First-principles data

Calculations on the (10-2) surface of Pd5B (P21/c) with RPBE yield a surface energy γ of 1.20 J/m^2. With r2SCAN meta-GGA, we obtain for the (010) surface of Zr5Ti7O24 (Pc) a surface energy γ of 1.52 J/m^2. Calculations on a (211)-oriented ScPt$_{7}$ surface (Fm$\bar{3}$m, #225) with r2SCAN meta-GGA yield a surface energy γ of 1.92 J/m^2. Calculations on the (20-1) surface of LaAu2In3 (C2/m) with r2SCAN meta-GGA (remark: perhaps lowered by a distortion) yield a surface energy γ of 0.85 J/m^2. Calculations on a (001)-oriented PbMg$_{16}$Ti$_{7}$O$_{32}$ surface (C2, #5) with r2SCAN meta-GGA yield a surface energy γ of 1.21 J/m^2. Calculations on a (111)-oriented Pd$_{13}$Si$_{2}$ surface (P$\bar{1}$, #2) with r2SCAN meta-GGA yield a surface energy γ of 1.51 J/m^2. With r2SCAN+rVV10, we obtain for a (110)-oriented K$_{3}$BiTe$_{3}$ surface (P2$_{1}$3, #198) a surface energy γ of 0.31 J/m^2. Calculations on the (111) surface of Mn3FeCo4 (P4/mmm) with r2SCAN meta-GGA yield a surface energy γ of 2.66 J/m^2. With r2SCAN meta-GGA, we obtain for the (1-20) surface of Hf7N8 (P-1) a surface energy γ of 1.61 J/m^2. With r2SCAN meta-GGA, we obtain for a (310)-oriented CsCl-type ZrZn surface a surface energy γ of 2.02 J/m^2. With r2SCAN meta-GGA, we obtain for the (100) surface of LaOS (Cmce) a surface energy γ of 0.67 J/m^2. Calculations on the (100) surface of Ni6AlGe (Fm-3m) with r2SCAN meta-GGA yield a surface energy γ of 2.35 J/m^2. With r2SCAN+rVV10, we obtain for a (100)-oriented AgCd$_{2}$AlTe$_{4}$ surface (I$\bar{4}$, #82) a surface energy γ of 0.56 J/m^2. Calculations on a (20$\bar{2}$3)-oriented Th$_{2}$NiP$_{2}$ surface (P6$_{3}$/mmc, #194) (nonmagnetic calculation) with r2SCAN meta-GGA yield a surface energy γ of 1.54 J/m^2. Calculations on a (331)-oriented Heusler ScPd$_{2}$Al surface (Fm$\bar{3}$m, #225) with r2SCAN meta-GGA yield a surface energy γ of 1.53 J/m^2. With r2SCAN+rVV10, we obtain for a (11$\bar{2}$3)-oriented MnZrI$_{6}$ surface (P$\bar{3}$1c, #163) (remark: perhaps lowered by a distortion) a surface energy γ of 0.23 J/m^2. Calculations on a (310)-oriented Gd$_{3}$Ni$_{6}$Al$_{2}$ surface (Im$\bar{3}$m, #229) with r2SCAN meta-GGA yield a surface energy γ of 1.60 J/m^2. Calculations on a (001)-oriented YMoN$_{3}$ surface (Pna2$_{1}$, #33) with r2SCAN meta-GGA (remark: may be polar) yield a surface energy γ of 1.68 J/m^2. Calculations on a (312)-oriented Zr$_{2}$Si surface (I4/mcm, #140) with r2SCAN+rVV10 yield a surface energy γ of 2.35 J/m^2. Calculations on the (21-31) surface of Tm2Ni12As7 (P-6) (no spin) with r2SCAN meta-GGA (remark: perhaps lowered by a distortion) yield a surface energy γ of 1.27 J/m^2. With r2SCAN meta-GGA, we obtain for the (110) surface of CdZnSi2As4 (I-4) a surface energy γ of 0.68 J/m^2. Calculations on the (11-20) surface of BaZn(CO3)F2 (P63/m) with r2SCAN meta-GGA yield a surface energy γ of 0.67 J/m^2. Calculations on the (10-1) surface of FeMo17N36 (Cm) with r2SCAN meta-GGA yield a surface energy γ of 2.22 J/m^2. Calculations on the (110) surface of NiIrSi (F-43m) (no spin) with r2SCAN meta-GGA yield a surface energy γ of 2.24 J/m^2. Calculations on the (210) surface of Zr5Si4 (P41212) with r2SCAN meta-GGA yield a surface energy γ of 2.07 J/m^2. Calculations on a (112)-oriented Y$_{2}$RhGa$_{8}$ surface (P4/mmm, #123) with r2SCAN meta-GGA yield a surface energy γ of 1.07 J/m^2. Calculations on a (100)-oriented Zr$_{4}$Pd$_{2}$O surface (Fd$\bar{3}$m, #227) with r2SCAN meta-GGA yield a surface energy γ of 1.87 J/m^2. Calculations on a (321)-oriented SrSm$_{2}$Se$_{4}$ surface (I$\bar{4}$2d, #122) with r2SCAN+rVV10 yield a surface energy γ of 0.79 J/m^2. With r2SCAN+rVV10, we obtain for a (011)-oriented yellow-phase CsSnI$_{3}$ surface a surface energy γ of 0.23 J/m^2. Calculations on a (001)-oriented Bi$_{31}$NiO$_{32}$Se$_{16}$ surface (P4mm, #99) with r2SCAN meta-GGA yield a surface energy γ of 0.49 J/m^2. With r2SCAN meta-GGA, we obtain for a (100)-oriented Fe$_{7}$InN$_{2}$ surface (Fm$\bar{3}$m, #225) a surface energy γ of 1.45 J/m^2. With r2SCAN+rVV10, we obtain for a (010)-oriented CO surface (Pnma, #62) a surface energy γ of 0.06 J/m^2.